Computed values

* At3GeRb in P21/m: r²SCAN+rVV10 mean atoms-in-molecules (AIM) charge on Rb 0.83 e, mean atoms-in-molecules (AIM) charge on Ge 0.53 e, mean atoms-in-molecules (AIM) charge on At -0.45 e
* Cu2FeGa in P4/mmm: DFT (r2SCAN) mean atoms-in-molecules (AIM) charge on Cu -0.19 e, mean atoms-in-molecules (AIM) charge on Fe 0.23 e, mean atoms-in-molecules (AIM) charge on Ga 0.14 e
* Fe6Ga6Zr in Immm: DFT (r2SCAN) mean atoms-in-molecules (AIM) charge on Zr 1.53 e, mean atoms-in-molecules (AIM) charge on Fe -0.06 e, mean atoms-in-molecules (AIM) charge on Ga -0.19 e
* CaPdAu4 in F-43m: DFT (r2SCAN) mean atoms-in-molecules (AIM) charge on Ca 1.48 e, mean atoms-in-molecules (AIM) charge on Pd -0.23 e, mean atoms-in-molecules (AIM) charge on Au -0.31 e
* CuKNd2S4 in Cmcm: DFT (r2SCAN) mean atoms-in-molecules (AIM) charge on K 0.84 e, mean atoms-in-molecules (AIM) charge on Nd 1.94 e, mean atoms-in-molecules (AIM) charge on Cu 0.44 e, mean atoms-in-molecules (AIM) charge on S -1.29 e
* In3Li3Pt2 in R3m: DFT (r2SCAN) mean atoms-in-molecules (AIM) charge on Li 0.86 e, mean atoms-in-molecules (AIM) charge on Pt -1.66 e, mean atoms-in-molecules (AIM) charge on In 0.25 e
* BiMoNaO8W in I-4: DFT (r2SCAN) mean atoms-in-molecules (AIM) charge on Na 0.90 e, mean atoms-in-molecules (AIM) charge on Bi 2.16 e, mean atoms-in-molecules (AIM) charge on W 2.98 e, mean atoms-in-molecules (AIM) charge on Mo 2.76 e, mean atoms-in-molecules (AIM) charge on O -1.10 e
* LuNiSn in Pnma: DFT (r2SCAN) mean atoms-in-molecules (AIM) charge on Lu 1.59 e, mean atoms-in-molecules (AIM) charge on Ni -0.90 e, mean atoms-in-molecules (AIM) charge on Sn -0.69 e
* BaMnF4 in Cmc21: r²SCAN+U mean atoms-in-molecules (AIM) charge on Ba 1.74 e, mean atoms-in-molecules (AIM) charge on Mn 1.64 e, mean atoms-in-molecules (AIM) charge on F -0.84 e
* F6HgK2Na in P21/c: DFT (r2SCAN) mean atoms-in-molecules (AIM) charge on K 0.90 e, mean atoms-in-molecules (AIM) charge on Na 0.90 e, mean atoms-in-molecules (AIM) charge on Hg 1.58 e, mean atoms-in-molecules (AIM) charge on F -0.71 e
* PdZn8Zr3 in R3m: DFT (r2SCAN) mean atoms-in-molecules (AIM) charge on Zr 1.25 e, mean atoms-in-molecules (AIM) charge on Pd -0.71 e, mean atoms-in-molecules (AIM) charge on Zn -0.38 e
* Cs3NdPm2S6 in C2/m: r²SCAN+rVV10 mean atoms-in-molecules (AIM) charge on Cs 0.79 e, mean atoms-in-molecules (AIM) charge on Nd 1.97 e, mean atoms-in-molecules (AIM) charge on Pm 1.96 e, mean atoms-in-molecules (AIM) charge on S -1.37 e
* HfZn2Zr2 in P4/mbm: DFT (r2SCAN) mean atoms-in-molecules (AIM) charge on Hf 0.49 e, mean atoms-in-molecules (AIM) charge on Zr 1.13 e, mean atoms-in-molecules (AIM) charge on Zn -1.37 e
* AgAuBa4 in C2/c: r²SCAN+rVV10 mean atoms-in-molecules (AIM) charge on Ba 0.78 e, mean atoms-in-molecules (AIM) charge on Ag -1.47 e, mean atoms-in-molecules (AIM) charge on Au -1.66 e
* Ag3As4Ba2Mg in P-4m2: DFT (r2SCAN) mean atoms-in-molecules (AIM) charge on Ba 1.34 e, mean atoms-in-molecules (AIM) charge on Mg 1.58 e, mean atoms-in-molecules (AIM) charge on Ag -0.10 e, mean atoms-in-molecules (AIM) charge on As -0.99 e
* Ta5Fe4Ru in P4/mmm: DFT (r2SCAN) mean atoms-in-molecules (AIM) charge on Ta 0.89 e, mean atoms-in-molecules (AIM) charge on Fe -0.80 e, mean atoms-in-molecules (AIM) charge on Ru -1.26 e
* In7AlAs8 in F-43m: r²SCAN+rVV10 mean atoms-in-molecules (AIM) charge on In 0.84 e, mean atoms-in-molecules (AIM) charge on Al 2.03 e, mean atoms-in-molecules (AIM) charge on As -0.99 e
* CoTa2V3 in R-3m: DFT (r2SCAN) mean atoms-in-molecules (AIM) charge on Ta 0.40 e, mean atoms-in-molecules (AIM) charge on V 0.18 e, mean atoms-in-molecules (AIM) charge on Co -1.35 e
* Ag3In2Sc4 in C2/m: DFT (r2SCAN) mean atoms-in-molecules (AIM) charge on Sc 1.41 e, mean atoms-in-molecules (AIM) charge on Ag -1.19 e, mean atoms-in-molecules (AIM) charge on In -1.03 e
* Nb5PdRh4 in P4/mmm: DFT (r2SCAN) mean atoms-in-molecules (AIM) charge on Nb 1.00 e, mean atoms-in-molecules (AIM) charge on Rh -1.03 e, mean atoms-in-molecules (AIM) charge on Pd -0.91 e
* C13H9ClO2 in P-1: r²SCAN+rVV10 mean atoms-in-molecules (AIM) charge on C 0.15 e, mean atoms-in-molecules (AIM) charge on H 0.08 e, mean atoms-in-molecules (AIM) charge on O -1.21 e, mean atoms-in-molecules (AIM) charge on Cl -0.26 e
* alpha-barium dichromate: DFT (r2SCAN) mean atoms-in-molecules (AIM) charge on Ba 1.73 e, mean atoms-in-molecules (AIM) charge on Cr 2.20 e, mean atoms-in-molecules (AIM) charge on O -0.87 e
* MgNa2O8P2Sr in P21/c: DFT (r2SCAN) mean atoms-in-molecules (AIM) charge on Na 0.89 e, mean atoms-in-molecules (AIM) charge on Sr 1.68 e, mean atoms-in-molecules (AIM) charge on Mg 1.79 e, mean atoms-in-molecules (AIM) charge on P 3.87 e, mean atoms-in-molecules (AIM) charge on O -1.63 e
* C24H30O18P6Tb2 in P-1: r²SCAN+rVV10 mean atoms-in-molecules (AIM) charge on Tb 2.34 e, mean atoms-in-molecules (AIM) charge on H 0.18 e, mean atoms-in-molecules (AIM) charge on C -0.20 e, mean atoms-in-molecules (AIM) charge on P 3.66 e, mean atoms-in-molecules (AIM) charge on O -1.52 e
* O9RaSi3Zr in P-6c2: DFT (r2SCAN) mean atoms-in-molecules (AIM) charge on Ra 1.74 e, mean atoms-in-molecules (AIM) charge on Zr 2.78 e, mean atoms-in-molecules (AIM) charge on Si 3.33 e, mean atoms-in-molecules (AIM) charge on O -1.61 e
* MgGeF6 in R-3: DFT (r2SCAN) mean atoms-in-molecules (AIM) charge on Mg 1.81 e, mean atoms-in-molecules (AIM) charge on Ge 2.85 e, mean atoms-in-molecules (AIM) charge on F -0.78 e
* Ca2F7Ga in Pnma: DFT (r2SCAN) mean atoms-in-molecules (AIM) charge on Ca 1.71 e, mean atoms-in-molecules (AIM) charge on Ga 2.21 e, mean atoms-in-molecules (AIM) charge on F -0.80 e
* Bi3Mo2O12Sc in C2/c: DFT (r2SCAN) mean atoms-in-molecules (AIM) charge on Bi 2.06 e, mean atoms-in-molecules (AIM) charge on Sc 2.13 e, mean atoms-in-molecules (AIM) charge on Mo 2.73 e, mean atoms-in-molecules (AIM) charge on O -1.15 e
* LaMg2Pt4Al in R-3m: DFT (r2SCAN) mean atoms-in-molecules (AIM) charge on La 1.64 e, mean atoms-in-molecules (AIM) charge on Mg 1.60 e, mean atoms-in-molecules (AIM) charge on Pt -1.74 e, mean atoms-in-molecules (AIM) charge on Al 2.12 e
* GaIn3Sr in I4mm: DFT (r2SCAN) mean atoms-in-molecules (AIM) charge on Sr 1.41 e, mean atoms-in-molecules (AIM) charge on In -0.30 e, mean atoms-in-molecules (AIM) charge on Ga -0.51 e
* NiCO3 (nickel(II) carbonate) in Pnma: r²SCAN+U mean atoms-in-molecules (AIM) charge on Ni 1.43 e, mean atoms-in-molecules (AIM) charge on C 2.39 e, mean atoms-in-molecules (AIM) charge on O -1.27 e
* Zr3NiPd3As4 in Pm: DFT (r2SCAN) mean atoms-in-molecules (AIM) charge on Zr 1.67 e, mean atoms-in-molecules (AIM) charge on Ni -0.16 e, mean atoms-in-molecules (AIM) charge on Pd -0.47 e, mean atoms-in-molecules (AIM) charge on As -0.86 e